Simulation summary

We ran r2SCAN on Li6Be3(BO3)4 (P-1) and found that its shear modulus is 56.1 GPa, its Young's modulus is 142 GPa, its Poisson ratio is 0.27, its ρ is 2.37 g/cm^3, its K is 91.4 GPa and its universal elastic anisotropy (AU) is 1.7.

When PdAu3Ga2 (C2/m) is calculated with r2SCAN, the calculated band gap is 0.00 eV.

When Zr4Ta3 (P6/mmm, hexagonal) is calculated with r2SCAN, the N(EF) is 1.29 per eV per atom.

We ran r2SCAN on FrNb3O8 (Cmcm, orthorhombic) and found that its E_hull is 10 meV atom⁻¹, its ρ is 5.21 g/cm^3 and its energy of formation including the spin-orbit interaction is -2.838 eV per atom.